First-principles data

rev-vdW-DF2 on r2SCAN+rVV10 geometries gives single Ir atom on free-standing ML 1T-PtS2 with a top-bottom S vacancy pair at the shortest possible separation (remark: the same calculation in r2SCAN+rVV10 missed its lab check; the empty opening is metastable) an energy relative to the free atom (at the transition state for passing through) of -4.06 eV and an energy relative to an adatom on the pristine sheet (at the transition state for passing through) of -0.15 eV.